Computed values

When H diffusion along the Σ13 (31-40)[0001] symmetric tilt grain boundary in hcp Ru is calculated with DFT-r2SCAN (remark: this method missed its lab check), the energy of the substitutional H above the most stable state of H there is 1.07 eV and the energy of the interstitial H above the most stable state of H there is 0.00 eV.